Calculated properties

| Formula | Space group | Case | Theory | Remark | ΔE_sub [eV] |
|---|---|---|---|---|---|
| InSnZr2 | P4/mmm, No. 123 | substitutional Pb impurity at the In site, site fraction 1/8 | hybrid DFT (HSE06) | doubtful: it includes the strain energy of another functional's geometry | 0.54 |
| As3Ga7N2P2 | P1, No. 1 | substitutional O impurity at the N site (site 2 of 2), site fraction 1/4 | r²SCAN+D3(BJ)-ATM | doubtful | -1.71 |
| Ga8S2Se3Te3 | Cm, No. 8 | substitutional Cd impurity at the Ga site (site 4 of 8), site fraction 1/16 | HSE06+D3(BJ) | doubtful: it includes the strain energy of another functional's geometry | 0.98 |
| Mo4Ni3 | Cmmm, No. 65 | substitutional Cr impurity at the Mo site (15-fold site), site fraction 1/16 | PET-OMat-S (machine-learned potential) | - | 0.50 |
| CaSe4Y2 | P2/m, No. 10 | substitutional Te impurity at the Se site (5-fold site), site fraction 1/16 | rMS-RPBEl | doubtful: it includes the strain energy of another functional's geometry | 0.81 |
| Ca5Pt2 | P-1, No. 2 | substitutional Sc impurity at the Ca site (10-fold site), site fraction 1/20 | hybrid DFT (HSE06) | doubtful: it includes the strain energy of another functional's geometry | 0.17 |
| Al10MoNi | R-3, No. 148 | substitutional Li impurity at the Ni site, site fraction 1/4 | DFT-PBEsol | - | 0.30 |
| pyrochlore calcium pyrotantalate | - | substitutional Bi impurity at the Ca site, site fraction 1/8 | DFT-PBEsol | - | 5.59 |